Simulation summary

DFT-PBEsol run on C_O defect in an a-HfO₂/a-SiO₂ stack between TiN(001) electrodes with 1.7 surplus O/nm², in the electrode's outer plane at interface 2 (with the amorphous SiO2), at a site bonded to 1 Si + 1 Ti, 8.6×10¹³ per cm² (remark: one site in one model; the defect moves or rebonds away from this site; includes a wider rearrangement of the stack; only its sign was checked against measurements) finished: electron Schottky barrier shift (positive if the effective work function rises) = 0.06 eV